Calculated properties

With revTPSS, we obtain for Sn₂PtS₅Se [Cm, #8] a directional harmonic mean hole mass ⟨1/mh*⟩⁻¹ of 1.204 m0.
Calculations on K₂InBiCl₆ [R3, #146] with HSE06 yield a theoretical largest energy gap near the Fermi level of 3.085 eV and a theoretical energy gap between occupied and unoccupied states of 3.085 eV.
With PBEsol, we obtain for Rh₄Ni₃Ge [I4/mmm, #139] (remark: without LO-TO splitting) a highest optical phonon frequency at Γ of 269 cm^-1.
With N12, we obtain for an atomically thin sheet of PbCdBr₂I₂ [C2/m, #12] (2-layer stack) an ionization potential of 6.21 eV.
Calculations on a Co_{Pd}⁰ center (next to 4 Co, 2 Ni and 6 Pd) in Co₅Pd₄Ni₃ [Cm, #8] (cell size N_atoms = 36) with PBEsol yield a mean radial displacement of the defect's first coordination shell (positive outward) of -0.047 angstrom and a largest displacement magnitude among host-lattice atoms of 0.130 angstrom.
Calculations on a Ni_{Ti} center in A15 Ti₃Au (sublattice concentration 1/24) with r²SCAN yield a DOS within ~0.4 eV of EF of 0.964 states/eV per atom.
Calculations on RbNiBr₃ (101̄0) [P6₃/mmc, #194] (12.5 Å thick layer) with optPBE-vdW (remark: not the ground state) yield an ionization potential of 5.11 eV.
Calculations on SnGeTe₃ [P3̄1m, #162] with BEEF-vdW yield a single-crystal elastic constant C33 of 17.96 GPa, a single-crystal elastic constant C44 of 4.75 GPa and a Poisson's ratio from the Hill-averaged bulk and shear moduli of 0.310.
Calculations on a P_{N} center (site 2 of 2) in CdSiN₂ [Pna2₁, #33] (sublattice concentration 1/16) with r²SCAN yield an a of 5.510 angstrom, a b of 6.790 angstrom, a unit-cell parameter c of 5.285 angstrom, a ⟨dNN⟩ (dopant site, 2-fold coordination) of 2.161 angstrom and a volumetric strain based on volume per atom of 4.274 %.
With mBJ, we obtain for a S_{N} center (site 2 of 4) in MgAl₆HfN₈ [C2/m, #12] (sublattice concentration 1/16) a theoretical largest energy gap near the Fermi level of 2.152 eV and a theoretical energy gap between occupied and unoccupied states of 0.000 eV.
With PBEsol, we obtain for Zn substituting for Al (site 3 of 3) in Y2RhAl8 [P4/mmm] (6.25% Zn) a DOS within ~0.4 eV of EF of 0.301 states/eV per atom.
Calculations on BaSe₂S (100) [P4̄2₁m, #113] (7.1 Å thick layer) with PBEsol+D3(BJ) (remark: doubtful: it includes the strain energy of another functional's geometry) yield a surface energy σ of 0.60 J/m².
With WC, we obtain for Sr₅Ca₂ (001) [C2/c, #15] (15.9 Å thick layer) (remark: doubtful: it includes the strain energy of another functional's geometry) a surface energy σ of 0.69 J/m².
Calculations on a neutral P vacancy in LaPSe [Pnma] (24-atom cell, from the pure elements) with SevenNet-l3i5 (machine-learned potential) yield a defect formation energy of 0.57 eV.
With HSE06, we obtain for a Ga_{Zn}⁰ center in MgAg₃ZnGa [P2₁/m, #11] (36-site supercell, all Δμ = 0 relative to the elemental phases) (remark: doubtful: it includes the strain energy of another functional's geometry) a defect formation energy of 0.10 eV.
Calculations on SrIn₂I₄ (001) [C2/m, #12] (16.4 Å thick layer) with HSE06 yield an ionization potential of 5.95 eV.